First-principles data

- RhSi (rhodium silicide) (Pnma), Be interstitial (Be$_{\mathrm{i}}$): r2SCAN Bader charge of Be 1.60 e, magnetic moment of Be 0 μB, relaxation volume 7.1 Å³, shortest Be-Si distance 2.14 Å, shortest Be-Rh distance 2.29 Å
- IrO2 (P42/mnm), Be migration by the vacancy mechanism, on Ir's site, paired with a vacancy of Ir: r2SCAN (remark: a structure wasn't relaxed in its final electronic state) Bader charge of Be (at the transition state) 1.77 e, magnetic moment of Be (at the transition state) 0 μB, relaxation volume (at the transition state) -4.3 Å³, shortest Be-O distance (at the transition state) 1.56 Å